{"compound": "tetragonal Mo5Al3", "space_group": "No. 140", "system": "at 4 gigapascals", "method": "r²SCAN", "mean density of states in a window of roughly ±0.4 eV centred on EF [states/eV per atom]": 0.564}
{"compound": "monoclinic NaLiLuSbS4", "space_group": "No. 10", "method": "r²SCAN", "average electron effective mass [m0]": 0.43}
{"compound": "LiCuPb2Cl6", "space_group": "R3", "method": "r²SCAN", "remark": "doubtful", "directionally averaged hole effective mass (harmonic mean) [m0]": 4.677}
{"compound": "trigonal RbLiHfF6", "space_group": "No. 149", "system": "in the unit cell of RbLiTiF6", "method": "GGA-PBEsol", "calculated direct band gap [eV]": 7.633}
{"compound": "tetragonal Sr2Pt4AgSb3", "space_group": "No. 115", "system": "under uniaxial strain of -3% in the [001] direction", "method": "GGA-PBEsol", "remark": "doubtful", "mean density of states in a window of roughly ±0.2 eV centred on EF [states/eV per atom]": 0.371}
{"compound": "orthorhombic Zr2TaVGe2", "space_group": "No. 71", "method": "HSE", "mean density of states in a window of roughly ±0.2 eV centred on EF [states/eV per atom]": 0.339}
{"compound": "tetragonal HfRh4Zn2Si", "space_group": "No. 123", "method": "GGA-PBEsol", "bulk modulus B0 [GPa]": 219}
{"compound": "tetragonal Au4Si3Sb", "space_group": "No. 139", "method": "r²SCAN", "calculated band gap Eg [eV]": 0.00}